Computed values

rMS-RPBEl run on SrPdNiSb2 (P4/nmm, #129), Va_{Ni}^{0}, 30-atom cell finished: mean density of states in a window of roughly ±0.4 eV centred on E_F = 0.534 states/eV per atom
PBEsol run on Pt7Al (Fm-3m, #225), Ge_{Al}, 1 in 4 finished: mean density of states in a window of roughly ±0.4 eV centred on E_F = 0.964 states/eV per atom
RPA@r2SCAN run on ScAl2B3N6 (P31m, #157) (remark: doubtful: it includes the strain energy of another functional's geometry) finished: ΔE_f = -0.92 eV per atom
LDA run on IrCo2Ni(11-20) surface (P-6m2, #187), 5.2 Å film finished: calculated band gap E_g = 0.00 eV